Simulation summary

adsorbed layer of P atoms on Ir(111), in-plane cell area 1.03 nm²; rev-vdW-DF2; φ (coverage 1.0 nm⁻²) 5.65 eV; Bader net charge per adsorbed species (mean) at 1.0/nm² 0.22 e; φ (coverage 3.9 nm⁻²) 5.41 eV; Bader net charge per adsorbed species (mean) at 3.9/nm² 0.21 e; φ (coverage 5.8 nm⁻²) 5.32 eV; Bader net charge per adsorbed species (mean) at 5.8/nm² 0.22 e
pseudomorphic gold on a bare TiC (100) surface, 3 ML; r2SCAN+rVV10; surface work function 5.26 eV; closest film–substrate contact to C, first film layer 2.14 Å; Bader atomic charge averaged over the first layer -0.11 e; absolute Hirshfeld spin moment per atom of the top layer 0.00 Bohr magnetons; surface-layer d-band centre with respect to the Fermi level -3.32 eV
pseudomorphic Pt on bare WC(0001), ending in W, 3 monolayers; r2SCAN+rVV10; surface work function 5.76 eV; closest film–substrate contact to W, first film layer 2.68 Å; Bader atomic charge averaged over the first layer -0.43 e; absolute Hirshfeld spin moment per atom of the top layer 0.35 Bohr magnetons; surface-layer d-band centre with respect to the Fermi level -2.11 eV
pseudomorphic Ta film on Rh(110), 3 ML; r2SCAN+rVV10 (remark: the slab's magnetism may be an artefact); surface work function 4.16 eV; closest film–substrate contact to Rh, first film layer 2.68 Å; Bader atomic charge averaged over the first layer 0.79 e; absolute Hirshfeld spin moment per atom of the top layer 0.42 Bohr magnetons; surface-layer d-band centre with respect to the Fermi level 0.96 eV
pseudomorphic Re film on Cu(110), 2 ML; r2SCAN+rVV10; surface work function 5.09 eV; closest film–substrate contact to Cu, first film layer 2.64 Å; Bader atomic charge averaged over the first layer 0.06 e; absolute Hirshfeld spin moment per atom of the top layer 0.00 Bohr magnetons; surface-layer d-band centre with respect to the Fermi level -1.22 eV
bare Ni(111) following chlorine adsorption, 1.6 × 10¹⁴ cm⁻² Cl added, surface area of 0.62 nm² per cell; rev-vdW-DF2//r2SCAN+rVV10 (remark: r2SCAN+rVV10 missed its lab check on level shifts); surface work function 5.30 eV; work function shift with respect to the unmodified surface -0.05 eV
orthorhombic TiSi (titanium monosilicide) (space group No. 62), free-standing (010) slab, 0.73 nm thick,, 4-atomic-layer-thick film; RPBE on rescaled r2SCAN geometries (remark: this method missed its lab check on elements' work functions); Φ 3.82 eV
pseudomorphic Hf film on V(100), 1 ML film; r2SCAN+rVV10 (remark: the slab's magnetism may be an artefact); surface work function 4.22 eV; closest film–substrate contact to V, first film layer 2.76 Å; Bader atomic charge averaged over the first layer 0.06 e; absolute Hirshfeld spin moment per atom of the top layer 0.50 Bohr magnetons; surface-layer d-band centre with respect to the Fermi level 1.69 eV
pseudomorphic tungsten on a bare TiN (100) surface, 1 ML film; r2SCAN+rVV10; surface work function 4.84 eV; closest film–substrate contact to N, first film layer 2.00 Å; Bader atomic charge averaged over the first layer 0.09 e; absolute Hirshfeld spin moment per atom of the top layer 0.00 Bohr magnetons; surface-layer d-band centre with respect to the Fermi level 0.02 eV
N adatom overlayer on Al/Ir-terminated IrAl(110), in-plane cell area 1.02 nm²; rev-vdW-DF2; φ (coverage 1.0 nm⁻²) 5.14 eV; Bader net charge per adsorbed species (mean) at 1.0/nm² -1.67 e; φ (coverage 3.9 nm⁻²) 5.21 eV; Bader net charge per adsorbed species (mean) at 3.9/nm² -1.68 e
bare (111) face of copper, full inhibitor layer of 1-hexene (bound by BuCHCH2 → C6H11* + ½ H2), 1.48 nm² slab cell, inhibitor loading 2.7 molecules/nm²; r2SCAN+rVV10 (remark: the full layer is unfavourable at 200 °C and 100 Pa); work function (WF) 3.57 eV
cubic Rh (rhodium metal) (space group No. 225), free-standing (111) slab, 1.1 nm thick,, 5 atomic planes, ordered array of 8 F adatoms per nm² on the upper surface; r2SCAN meta-GGA (remark: this method missed its lab check on elements' work functions); work function Φ averaged over both faces 5.96 eV
orthorhombic TiSi2 (titanium disilicide) (space group No. 63), free-standing (010) slab, 0.9 nm thick,, slab of 6 atomic layers cleaved to leave Si 1.99 Å above the underlying Ti plane on each face; RPBE on rescaled r2SCAN geometries (remark: this method missed its lab check on elements' work functions); Φ 5.05 eV
bare Ru(0001), inhibitor layer of diethyl sulfide (bound by Et2S → C2H5S* + C2H5*), 1.57 nm² cell, 0.6 molecules per nm²; r2SCAN+rVV10 (remark: this form may be reached only by further steps); work function (WF) 4.25 eV
amidinate adlayer of MeC(NMe)2 on NiSi(111) terminated by both Ni and Si, 1.54 nm² cell, Me-amd: N,N'-dimethylacetamidinate; rev-vdW-DF2; φ (coverage 0.6 nm⁻²) 3.83 eV; Bader net charge per adsorbed species (mean) at 0.6/nm² -0.87 e; φ (coverage 1.3 nm⁻²) 3.46 eV; Bader net charge per adsorbed species (mean) at 1.3/nm² -1.44 e; φ (coverage 1.9 nm⁻²) 3.22 eV; Bader net charge per adsorbed species (mean) at 1.9/nm² -1.64 e
cubic CoSi2 (cobalt disilicide) (space group No. 225), free-standing (110) slab, 1.13 nm thick,, 6-atomic-layer-thick film; RPBE on rescaled r2SCAN geometries (remark: this method missed its lab check on elements' work functions); Φ 4.75 eV
hexagonal MoP (molybdenum phosphide) (space group No. 187), free-standing (0001) slab, 0.8 nm thick,, ordered array of 5.5 chlorine adatoms per nm² on the upper face of 5 atomic layers ending in molybdenum on both sides; PBEsol on rescaled r2SCAN geometries (remark: this method missed its lab check on elements' work functions); work function Φ averaged over both faces 4.27 eV
hexagonal Os (osmium) (space group No. 194), freestanding [2-1-10]-oriented nanowire, 1.23 nm in diameter,, 23 atoms per period; PBEsol on rescaled r2SCAN geometries (remark: this method missed its lab check on elements' work functions); Φ 5.12 eV
an adlayer of CO on Si-terminated ZrSi2(021) (axes c < a < b), 0.92 nm² cell; rev-vdW-DF2; φ (coverage 8.7 nm⁻²) 5.50 eV; Bader net charge per adsorbed species (mean) at 8.7/nm² -0.41 e; φ (coverage 10.9 nm⁻²) 5.42 eV; Bader net charge per adsorbed species (mean) at 10.9/nm² -0.45 e
C5H4Et adsorbed on Co(0001), in-plane cell area 0.85 nm²; rev-vdW-DF2; φ (coverage 1.2 nm⁻²) 4.07 eV; Bader net charge per adsorbed species (mean) at 1.2/nm² -0.49 e; φ (coverage 2.4 nm⁻²) 3.63 eV; Bader net charge per adsorbed species (mean) at 2.4/nm² -0.58 e; φ (coverage 3.5 nm⁻²) 3.58 eV; Bader net charge per adsorbed species (mean) at 3.5/nm² -0.59 e
SiF* on Ru/Si-terminated RuSi(110) (CsCl-type), in-plane cell area 0.97 nm²; rev-vdW-DF2 (remark: the surface itself rearranges; at best metastable in rev-vdW-DF2); φ (coverage 14.4 nm⁻²) 6.67 eV; Bader net charge per adsorbed species (mean) at 14.4/nm² 0.23 e
initially bare Mo(110), after adsorbing 10.7 H per nm², 0.84 nm² cell; r2SCAN+rVV10 (remark: this method missed its lab check on level shifts); surface work function 4.68 eV; work function shift with respect to the unmodified surface 0.02 eV
MoSi2 (space group I4/mmm), free-standing 0.91 nm thick (110) film, 4 atomic layers; r2SCAN meta-GGA (remark: this method missed its lab check on elements' work functions); Φ 4.13 eV
pseudomorphic platinum on a bare TiC (100) surface, 1 ML film; r2SCAN+rVV10; surface work function 4.30 eV; closest film–substrate contact to C, first film layer 1.96 Å; Bader atomic charge averaged over the first layer -0.33 e; absolute Hirshfeld spin moment per atom of the top layer 0.00 Bohr magnetons; surface-layer d-band centre with respect to the Fermi level -2.60 eV